tetragonal In2Rh(101) (space group I4/mcm, No. 140) (4.3 Å film) was studied in MACE-MPA-0 (machine-learned potential) (remark: doubtful: the cells may differ in a second way, such as a distortion that only some of them made, so their differences needn't come from the stated change), where its surface energy per unit area equals 0.8 J m-2.
cubic RhLaBa2O6(110) (space group Fm-3m, No. 225) (9.0 Å film) was studied in HSE06, where its DOS near EF (about ±0.2 eV) equals 0.161 states/eV per atom, its spin polarization near the Fermi level equals -100 % and its largest on-site spin moment equals 1.084 Bohr magnetons.
trigonal TaW2VS8 (space group P3m1, No. 156) was studied in r²SCAN+D3(BJ), where its DOS near EF (about ±0.4 eV) equals 0.222 states/eV per atom, its spin polarization near the Fermi level equals -24.24 % and its largest on-site spin moment equals 0.980 Bohr magnetons.
orthorhombic Zn2AuTa (space group Cmmm, No. 65) was studied in SevenNet-0 (machine-learned potential), where its bulk elastic modulus equals 173 GPa.